First-principles data

HgSbP (P3m1) by r²SCAN+rVV10 → volume 24 Å³/atom
(SF$_6$)$_7$(AsF$_6$) (#229) by rev-vdW-DF2 → volume 15 Å³/atom